Simulation summary

When a freestanding sheet of W<sub>3</sub>SSe<sub>5</sub> is calculated with r²SCAN, the formation energy per atom is -0.65 eV/atom.

When a freestanding sheet of Ga<sub>3</sub>SeS<sub>2</sub> (space group C2/m, no. 12) (1 layer) is calculated with PBEsol+D3 (remark: doubtful: it includes the strain energy of another functional's geometry), the formation energy per atom is -0.61 eV/atom.

We ran PBEsol on W<sub>2</sub>ReO<sub>9</sub> (space group P-3m1, no. 164) (remark: doubtful: it includes the strain energy of another functional's geometry) and found that its formation energy per atom is -2.02 eV/atom.

We ran PBEsol on LaAsTe (space group Pnma) and found that its formation energy per atom is -1.32 eV/atom.

We ran PBEsol on RuCoNiPt2Al5 (space group Amm2) (remark: doubtful: it includes the strain energy of another functional's geometry) and found that its formation energy per atom is -0.78 eV/atom.

When ZnLi<sub>2</sub>Ge (space group F-43m, no. 216) is calculated with LDA (remark: doubtful: it includes the strain energy of another functional's geometry), the formation energy per atom is -0.37 eV/atom.

When a freestanding sheet of BiSbTe<sub>3</sub> (space group R3m, no. 160) (1 layer) is calculated with optB86b-vdW (remark: doubtful: it includes the strain energy of another functional's geometry), the formation energy per atom is -0.10 eV/atom.

When Al<sub>8</sub>Ni<sub>3</sub>CoFe<sub>4</sub> (space group Pm-3m, no. 221) is calculated with PET-OMat-S (machine-learned potential), the formation energy per atom is -0.50 eV/atom.

We ran r²SCAN on Zn<sub>2</sub>CdS<sub>2</sub>Se (space group P3m1, no. 156) and found that its formation energy per atom is -0.83 eV/atom.

We ran LDA on SnCuMn<sub>2</sub> (space group Ama2, no. 40) (remark: doubtful: it includes the strain energy of another functional's geometry) and found that its formation energy per atom is 0.20 eV/atom.

We ran PBE+D3 on LaLuO3 (space group P3m1) and found that its formation energy per atom is -3.41 eV/atom.

When a freestanding sheet of Sn<sub>2</sub>TiZrS<sub>8</sub> (space group P2, no. 3) (1 layer) is calculated with PBE+D3(BJ), the formation energy per atom is -0.88 eV/atom.